According to r²SCAN, the Mg_{i} defect in orthorhombic IrSi (remark: with the framework broken) has a binding energy of a single interstitial Mg atom of -1.80 eV.
At the r²SCAN level, the Mg_{i} defect in Mo5B3 (I4/mcm) (remark: with one B atom pushed out of its site, with the framework broken) shows a binding energy of a single interstitial Mg atom of -4.75 eV.
At the r2SCAN+rVV10 level, the Mg_{i} defect in Nb2Te3 (C2/m) shows a binding energy of a single interstitial Mg atom of 0.37 eV, an insertion voltage for a single Mg atom of 0.18 V, a relaxation volume of one Mg interstitial of 62.3 Å³ and a ΔM_tot of the cell on adding one Mg atom of 0.00 Bohr magnetons.